First-principles data

1. NbTa$_5$C$_6$ (space group C2/m), dilute Cr dopant: r2SCAN heat of solution of Cr 0.10 eV, heat of solution of Cr at saturation 0.11 eV, change of volume by one atom of Cr -2.9 Å³
2. InHf$_4$N (space group P2/m), dilute Cr dopant: r2SCAN heat of solution of Cr 0.76 eV, heat of solution of Cr at saturation 0.76 eV, change of volume by one atom of Cr -3.3 Å³
3. Ti2GeSi (space group P21/m), dilute Cr solute: r2SCAN heat of solution of Cr 0.50 eV, heat of solution of Cr at saturation 0.84 eV, change of volume by one atom of Cr -1.2 Å³
4. inverse Heusler GaCoFe$_2$, dilute Cr dopant: r2SCAN heat of solution of Cr 0.01 eV, heat of solution of Cr at saturation 0.13 eV, change of volume by one atom of Cr 2.0 Å³
5. SnGe3 (space group P-4m2), dilute Cr solute: PBEsol heat of solution of Cr 1.99 eV, heat of solution of Cr at saturation 2.21 eV, change of volume by one atom of Cr -3.7 Å³
6. Ir$_7$Co$_3$ (space group C2/m), dilute Cr dopant: r2SCAN heat of solution of Cr -0.87 eV, heat of solution of Cr at saturation 0.25 eV, change of volume by one atom of Cr 0.9 Å³
7. Ta$_3$TiC$_4$ (space group Pm$\bar{3}$m), dilute Cr dopant: r2SCAN heat of solution of Cr 0.23 eV, heat of solution of Cr at saturation 0.23 eV, change of volume by one atom of Cr -0.9 Å³
8. ScZr3N (space group Pm-3m), dilute Cr solute: r2SCAN heat of solution of Cr 0.38 eV, heat of solution of Cr at saturation 0.38 eV, change of volume by one atom of Cr -5.3 Å³
9. Ti$_2$Hf$_2$N$_3$ (space group C2/m), dilute Cr dopant: r2SCAN heat of solution of Cr 1.22 eV, heat of solution of Cr at saturation 1.22 eV, change of volume by one atom of Cr -1.8 Å³
10. Ir$_3$Si$_2$ (space group P$\bar{3}$m1), dilute Cr dopant: r2SCAN heat of solution of Cr 0.19 eV, heat of solution of Cr at saturation 0.84 eV, change of volume by one atom of Cr 1.8 Å³
11. ditungsten nitride (space group P6$_3$/mmc), dilute Cr dopant: r2SCAN heat of solution of Cr -0.03 eV, heat of solution of Cr at saturation 0.73 eV, change of volume by one atom of Cr -2.8 Å³